Computed values

We ran LAK on r2SCAN geometries on an O atom (bonded to 2 In and 1 Ga; 3.88 Å from the defect) at interstitial H (charge -1; as H on metal; nearest metals Zn at 1.8 Å, In at 1.8 Å, Ga at 2.5 Å, Ga at 3.1 Å and In at 3.2 Å) in In-Ga-Zn oxide (amorphous, 2:2:1 metal atomic ratio) (remark: such values missed their lab check; a learned potential made the glass; usually not the lowest form at this charge) and found that its ¹⁷O NMR quadrupolar coupling parameter C_Q is 4.50 MHz.

We ran r²SCAN on an O atom (bonded to 3 In and 1 Zn; 3.12 Å from the defect) at an O vacancy (charge 0; the missing O was bonded to 3 In; nearest metals In at 2.0 Å, In at 2.1 Å, In at 2.3 Å, In at 2.9 Å and Zn at 3.2 Å) in amorphous In-Ga-Zn oxide (In:Ga:Zn = 10:1:1) (remark: such values missed their lab check; a learned potential made the glass; it may ionize in a larger cell) and found that its ¹⁷O NMR quadrupolar coupling parameter C_Q is -1.92 MHz and its EFG tensor asymmetry is 0.54.